According to DFT-r2SCAN, CuGaHg2Se4 (Aem2) has a ΔEf of -0.4 eV per atom.

At the DFT-PBEsol level, Ga3Al4P6As (R3m) shows a ΔEf of -0.5 eV per atom.